crystal	space group	method	cohesive energy (E$_{c}$) [eV atom⁻¹]	experimental value
zinc-blende CuCl	F-43m	r2SCAN	3.13	cohesive energy = 144.4 kcal/mol (298 K)
K$_{2}$Mn(SO$_{4}$)$_{2}$·2H$_{2}$O	P-1	r2SCAN+rVV10	4.28	-